crystal	symmetry	method	bulk elastic modulus [GPa]
LaAu6Zn6	Immm	r²SCAN	108
SmCo4B4	P42/n	r²SCAN	207
Ca3Cu2Ga4	C2/m	r²SCAN	52
YPt2Ag	P4/mmm	r²SCAN	149
MoNiIr2	Pmmn	r²SCAN	323
Ba2AgO3	Immm	r²SCAN	86
NbSiSe	P4/nmm	r²SCAN+rVV10	67
BI3	P63/m	r²SCAN+rVV10	8